DFT results

When cuprous oxide (Cu<sub>2</sub>O) (space group Fd-3m) is calculated with r2SCAN, the energy offset between the first and second valence bands is 0.00 eV.
We ran r²SCAN+rVV10 on K<sub>2</sub>SmHoTe<sub>4</sub> (space group P2/m) and found that its energy offset between the first and second valence bands is 0.00 eV.
When ThVO<sub>4</sub>Br (space group C2/m) is calculated with r2SCAN, the energy offset between the first and second valence bands is 0.51 eV.
We ran r2SCAN on pyrite-type OsS2 (space group Pa-3) and found that its energy offset between the first and second valence bands is 0.00 eV.
We ran r2SCAN on Nb2Ru2SbAs (space group Pm) and found that its energy offset between the first and second valence bands is 0.00 eV.
We ran r²SCAN+rVV10 on Cs2ClF (space group R-3m) and found that its energy offset between the first and second valence bands is 0.00 eV.
When Rb<sub>2</sub>NaRh<sub>3</sub>F<sub>12</sub> (space group R-3m) is calculated with r2SCAN, the energy offset between the first and second valence bands is 0.00 eV.
We ran r²SCAN+rVV10 on C<sub>4</sub>H<sub>12</sub>O<sub>6</sub>P<sub>2</sub> (space group P-1) and found that its energy offset between the first and second valence bands is 0.08 eV.
When CsK<sub>2</sub>In<sub>3</sub>Br<sub>6</sub> (space group C2/m) is calculated with r²SCAN+rVV10, the energy offset between the first and second valence bands is 0.20 eV.
We ran r²SCAN+rVV10 on CsYZn<sub>2</sub>Cl<sub>8</sub> (space group R-3) and found that its energy offset between the first and second valence bands is 0.00 eV.
We ran r²SCAN+rVV10 on Rb<sub>2</sub>Sn<sub>2</sub>BiAs (space group P3m1) and found that its energy offset between the first and second valence bands is 0.00 eV.
We ran r²SCAN+rVV10 on BeSe<sub>2</sub>O<sub>5</sub> (space group P-1) and found that its energy offset between the first and second valence bands is 0.34 eV.
When Na<sub>2</sub>HfS<sub>3</sub> (space group C2/m) is calculated with r2SCAN, the energy offset between the first and second valence bands is 0.00 eV.
When BaNiN<sub>3</sub> (space group C2/m) is calculated with r2SCAN, the energy offset between the first and second valence bands is 0.23 eV.
When RbOH (space group Cmc21) is calculated with r2SCAN, the energy offset between the first and second valence bands is 0.11 eV.
When CsLiSnS<sub>2</sub> (space group C2/m) is calculated with r²SCAN+rVV10, the energy offset between the first and second valence bands is 0.71 eV.